formula & space group & system & method & result \\
\hline
Li$_{2}$GaAlGe$_{2}$ & R3m & - & DFT-PBEsol & c$_{44}$ 46.48 GPa; Hill-averaged Poisson ratio 0.170; longitudinal sound velocity v$_{l}$ (polycrystalline) 5.599 km/s; S-wave velocity of the polycrystalline material 3.532 km/s; Θ$_{D}$ (elastic) 442.4 K \\
Ti$_{3}$Pt$_{3}$Ge$_{2}$Si & C222 & - & DFT-PBEsol & effective mass of electrons 0.55 m_e \\
V2NbCN2 & Pm & - & DFT (r2SCAN) & mean atomic volume 10 Å³/atom \\
Hg$_{2}$ZnS$_{2}$Se & Cm & - & Stillinger-Weber (force field) & compression modulus 66 GPa \\
TaNb$_{5}$N$_{6}$ & Imm2 & - & DFT (r2SCAN) & maximum distance from Ta to its first-shell neighbors 2.223 Å \\
WVS2Se2 & P3m1 & -1% biaxial strain in the (0001) plane & PBE+D3(BJ) & mean atomic volume 18 Å³/atom \\
Cu2InGaO4 & P-3m1 & - & HSE03 & theoretical minimum direct band gap 2.521 eV \\
tin diselenide & - & sheet & DFT-PBE & mean in-plane stiffness (2D Young's modulus) 55.44 N/m \\
Ti$_{5}$Cr$_{2}$Rh & I4/mcm & - & DFT-PBE & lattice parameter a 9.731 Å; lattice constant c 5.226 Å \\
CdMnSSe & R3m & +2% biaxial strain in the (0001) plane & PBE+rVV10L & electronic density of states near the Fermi level (within about 0.4 eV) 0.121 states/eV per atom; highest spin magnetic moment among all atomic sites 4.227 μB \\
InGaN$_{2}$ & R$\bar{3}$m & - & DFT-PBE & modulus of rigidity (Hill average) 54.92 GPa; Hill Young's modulus E$_{H}$ 149.4 GPa; c$_{11}$ 270.8 GPa; c$_{12}$ 179.9 GPa; c$_{13}$ 80.97 GPa \\
AuAgSn$_{3}$ & C2 & +2.4% shear, axes [001] and [010] & r²SCAN+rVV10 & electronic density of states near the Fermi level (within about 0.2 eV) 0.351 states/eV per atom \\